Simulation summary

We ran LAK on r²SCAN geometries on an O atom (bonded to 2 In and 1 Ga; to 2 In and 2 Ga without the defect; 3.31 Å from the defect) at an O vacancy (charge +2; the missing O was bonded to 1 In, 1 Ga and 2 Zn; nearest metals Zn at 1.8 Å, Zn at 1.8 Å, Ga at 2.7 Å, In at 3.0 Å and Zn at 3.0 Å) in a-InGaZnO4 (cooling rate 3 K/ps) (remark: such values missed their lab check; a learned potential made the glass; includes a lasting rearrangement of the glass) and found that its ¹⁷O NMR quadrupolar coupling parameter C_Q is 2.58 MHz.